DFT results

| compound | case | theory | remark | E_B(Ni 2p3/2) − E_B(substrate Ni 2p3/2) [eV] | initial-state component of the Ni 2p3/2 binding energy shift with respect to the substrate line [eV] | final-state contribution to the Ni 2p3/2 core-level shift relative to the substrate peak [eV] |
|---|---|---|---|---|---|---|
| clean NiSi(010) (Pnma setting, b the shortest axis) | surface Ni atom (bonded to 3 Si, and to N of the adsorbate; 0.2 Å above the adsorbate-free surface's top heavy atom) beside reacted NF3 (split into N (on Ni and Si) and 3 × F (on Si)), surface coverage 0.89 nm⁻² | r²SCAN ΔSCF on r²SCAN+rVV10 geometries | its lab check passed, but had no case like this; the thin slab distorts; the surface is metastable, as it has a lower form; other products may be lower | -1.15 | -0.99 | -0.16 |